ZrCrB (space group P4/nmm) by PBEsol => density of states N(E) averaged over approximately EF ± 0.4 eV 0.613 states/eV per atom
CoMn2Sn (space group F-43m) by SCAN+rVV10 => density of states N(E) averaged over approximately EF ± 0.4 eV 0.818 states/eV per atom, spin polarization P close to the Fermi level -56.52 %, max. atomic spin moment ms 3.396 Bohr magnetons
Mg8Ga (space group I4/mmm), Si substituting for Ga, 1 in 8 by PBEsol => density of states N(E) averaged over approximately EF ± 0.4 eV 0.389 states/eV per atom
Mo2Si4TaTi (space group Pmm2) by SCAN => density of states N(E) averaged over approximately EF ± 0.4 eV 0.440 states/eV per atom
Mg2Ga (space group P63/mmc), In substituting for Mg, 1 in 36 by HSE06 => density of states N(E) averaged over approximately EF ± 0.4 eV 0.326 states/eV per atom
Sc6PdSi2 (space group P31m), As substituting for Si, 1 in 6 by PBEsol (remark: doubtful: the cells may differ in a second way, such as a distortion that only some of them made, so their differences needn't come from the stated change) => density of states N(E) averaged over approximately EF ± 0.4 eV 1.229 states/eV per atom
CN2Nb3 (space group P2_1) by r2SCAN => density of states N(E) averaged over approximately EF ± 0.4 eV 0.335 states/eV per atom
Cu4InPd7 (space group P-1) by r2SCAN+rVV10 (remark: doubtful: the average over energy may be far from the value at the Fermi level itself, and can even change the other way) => density of states N(E) averaged over approximately EF ± 0.4 eV 0.524 states/eV per atom
C3N4Zr7 (space group Cm), boron substituting for carbon (B_{C}) (site 2 of 3), 1/9 substitution by r2SCAN => density of states N(E) averaged over approximately EF ± 0.4 eV 0.227 states/eV per atom
Al4Ir3Ru3Ti2 (space group Imm2), iron substituting for iridium (Fe_{Ir}) (next to 6 Al, 4 Ir, 2 Ru and 2 Ti), 1/6 substitution by LDA => density of states N(E) averaged over approximately EF ± 0.4 eV 0.409 states/eV per atom
HfRh6Ge3P (space group P-6m2), Sn substituting for Ge, 1 in 9 by optB88-vdW => density of states N(E) averaged over approximately EF ± 0.4 eV 0.467 states/eV per atom
RhS8Sb3 (space group R-3m) by rMS-RPBEl => density of states N(E) averaged over approximately EF ± 0.4 eV 0.412 states/eV per atom
Nb4MoS10 (space group R3m), neutral S vacancy (site 1 of 10), 45-atom cell by GFN1-xTB (tight binding) => density of states N(E) averaged over approximately EF ± 0.4 eV 0.776 states/eV per atom
Ag2Al5Cu5 (space group P3m1), gallium substituting for aluminum (Ga_{Al}) (site 4 of 5), 5% Ga doping by PBEsol => density of states N(E) averaged over approximately EF ± 0.4 eV 0.329 states/eV per atom
CSi7 (space group Cm) by GFN1-xTB (tight binding) => density of states N(E) averaged over approximately EF ± 0.4 eV 0.134 states/eV per atom
Mo2ReS8Zr (space group Pmm2), bismuth substituting for molybdenum (Bi_{Mo}) (site 2 of 2), 1/4 substitution by BEEF-vdW => density of states N(E) averaged over approximately EF ± 0.4 eV 0.415 states/eV per atom